Simulation summary

Within MACE-MPA-0 (machine-learned potential), rhombohedral NbInO<sub>2</sub> [No. 166] (in the VInO<sub>2</sub> lattice) is found to have a frequency of the lowest Γ-point optical mode (negative values denote imaginary frequencies) of 48.88 cm-1.
Within DFT-HSE06, tetragonal Ta<sub>2</sub>W<sub>2</sub>Ir [No. 139] is found to have a frequency of the lowest Γ-point optical mode (negative values denote imaginary frequencies) of 101.8 cm-1.
tetragonal ordered Cd<sub>0.6</sub>Hg<sub>0.4</sub>Se [No. 119] (under uniaxial strain of +1% in the [100] direction) was studied in Stillinger-Weber (force field), where its frequency of the lowest Γ-point optical mode (negative values denote imaginary frequencies) equals 43.62 cm-1.
Within PET-OMAD-S (machine-learned potential), triclinic ordered NaSbS<sub>0.5</sub>TeSe<sub>0.5</sub> [No. 1] is found to have a frequency of the lowest Γ-point optical mode (negative values denote imaginary frequencies) of 37.46 cm-1.
Within DFT-PBEsol, rhombohedral ordered AlP<sub>0.5</sub>As<sub>0.25</sub>Sb<sub>0.25</sub> [No. 160] is found to have a frequency of the lowest Γ-point optical mode (negative values denote imaginary frequencies) of 48.44 cm-1, an isotropic average of the lattice thermal conductivity tensor at 300 K of 22.17 W m⁻¹ K⁻¹, a κ<sub>L</sub> (⊥ c, 300 K) of 28.14 W m⁻¹ K⁻¹ and an isotopically pure lattice thermal conductivity κ<sub>pure</sub> at 300 K, averaged over x, y and z of 22.32 W m⁻¹ K⁻¹.
Within HSE12s, orthorhombic Nb<sub>2</sub>Pd [No. 69] (+1% biaxial strain parallel to (100), zero out-of-plane strain) is found to have a frequency of the lowest Γ-point optical mode (negative values denote imaginary frequencies) of 74.23 cm-1.
Al2B5N6P [R3m] (+3% biaxial strain in the (0001) plane) was studied in DFT-PBEsol, where its frequency of the lowest Γ-point optical mode (negative values denote imaginary frequencies) equals 110.9 cm-1.
Sr2IrNiO6 [I4/m] was studied in DFT-r2SCAN, where its frequency of the lowest Γ-point optical mode (negative values denote imaginary frequencies) equals 34.75 cm-1.
Within PET-OMat-S (machine-learned potential), tetragonal Y<sub>3</sub>Fe<sub>2</sub>In [No. 123] is found to have a frequency of the lowest Γ-point optical mode (negative values denote imaginary frequencies) of 50.69 cm-1.
Within PET-MAD-S 1.6 (machine-learned potential), W5Au [Cmmm] is found to have a frequency of the lowest Γ-point optical mode (negative values denote imaginary frequencies) of 28.91 cm-1.
Within DFT-PBEsol, rhombohedral ordered MgHf<sub>0.5</sub>Ti<sub>0.5</sub>O<sub>3</sub> [No. 146] (under uniaxial strain of -1.5% in the [0001] direction) is found to have a frequency of the lowest Γ-point optical mode (negative values denote imaginary frequencies) of 189.6 cm-1, a direction-averaged optical dielectric constant of 4.755, a long-wavelength index of refraction (isotropic average) of 2.181 and a birefringence n<sub>∥</sub> − n<sub>⊥</sub> relative to the optic axis of -0.064.
monoclinic Ag<sub>2</sub>YBiTe<sub>4</sub> [No. 10] (in the Na<sub>2</sub>YBiTe<sub>4</sub> lattice) was studied in DFT-r2SCAN, where its frequency of the lowest Γ-point optical mode (negative values denote imaginary frequencies) equals -31.95 cm-1.